DFT results

HSE12s gives Y₄Zr₄Pb₃Sb (I4mm, #107) (remark: doubtful) a mixing enthalpy with respect to P4/nmm YZrPb and P4/nmm YZrSb of -4.085 meV per atom.
HSE12s predicts that Y2Zr2PbSb (Imma) (remark: doubtful) has a mixing enthalpy with respect to P4/nmm YZrPb and P4/nmm YZrSb of -4.591 meV per atom.